First-principles data

With LAK, we obtain for an As-on-S substitution in cubic ordered Mg0.25Zn0.75S (space group P-43m) (1/16 substitution) a net spin moment of the cell of 1 μB and a largest spin moment on one atom of 0.337 μB.
With r²SCAN, we obtain for a (010)-oriented orthorhombic Ba2Se3 surface (space group Cmc2_1) (17.6 Å thin film) an ionization energy of 4.36 eV.